Within HSE06 hybrid DFT, BaSb2O6 (barium metaantimonate) in P4/mmm (remark: doubtful) is found to have a calculated band gap E_g of 0.5 eV.
Y2IrGa3 in Cm was studied in r2SCAN meta-GGA, where its D(E) averaged from about 0.2 eV below to about 0.2 eV above E_F equals 0.525 states/eV per atom.
3R-tungsten(IV) sulfide (+1% strain applied along the [11-20] axis) was studied in HSE06+D3(BJ), where its calculated band gap E_g equals 1.5 eV. In experiments on unstrained WS2 (3R, R3m), the optical gap is 2.07 eV.
ordered Ga0.75Al0.25As0.5Sb0.5 in R3m (+2% strain applied along the [1-100] axis) was studied in MACE-MPA-0 (machine-learned potential), where its atomic volume equals 27 Å^3/atom.
Within r2SCAN meta-GGA, RuPSe in P21/c (+2.25% equibiaxial strain in (001), other strain components zero) is found to have a strain energy per atom of 21.01 meV/atom and a half-trace of the in-plane stress tensor (compression negative) of 8.604 GPa.
ThNF in R-3m (+2.25% biaxial strain in the (0001) plane, other dimensions held) was studied in HSE06 hybrid DFT, where its lowest zone-center optical phonon frequency (negative if imaginary) equals 94.38 cm⁻¹.
Ag2B in P-3m1 was studied in DFT (PBEsol), where its ρλ figure of merit for c-axis transport equals 18.87 10⁻¹⁶ Ω m².
Zr2RuZn2 in I4/mmm was studied in PET-OMat-S (machine-learned potential), where its bulk elastic modulus equals 111 GPa.